Computed values

rev-vdW-DF2 gives Ru(acac)2(CO)2 adsorbed on Ru(10-15) (acac: acetylacetonate) (remark: some starts fell apart, so it may be short-lived) a longest Ru-C bond length within the adsorbate of 1.91 Å.